DD-r²SCANH gives C5H8F4N2O (C2/c) (+1.5% biaxial strain in the (001) plane, other dimensions held) a calculated VBM–CBM gap of 9.49 eV.
GW (G₀W₀@r²SCAN) predicts that Mg2Hg3SeSTe3 (C2221) has a calculated VBM–CBM gap of 0.98 eV.
HSE06 gives W2Ti2S3Te5 (P3m1) a calculated VBM–CBM gap of 0.00 eV.
GGA-PBEsol gives V3Se4 (P-1) (-0.75% uniaxial strain along [001]) a calculated VBM–CBM gap of 0.00 eV.
HSE06 predicts that MoO3 (P-421m) has a calculated VBM–CBM gap of 2.20 eV. When MoO3 (Pnma) is measured, the optical gap is 3.05 eV (direct edge, optical spectra).
HSE06+D3(BJ) gives 6R-TaSe2 (R3m) (-0.5% uniaxial strain along [11-20]) a calculated VBM–CBM gap of 0.00 eV. Experimentally, unstrained TaSe2 (2H, P63/mmc) has a band gap of 0 eV (a metal, no gap).
HISS predicts that Ni8Bi2P (Immm) has a calculated VBM–CBM gap of 0.00 eV.
LDA gives Sc5Ge3 (P63/mcm) (+1.5% biaxial strain in the (0001) plane) a calculated VBM–CBM gap of 0.00 eV.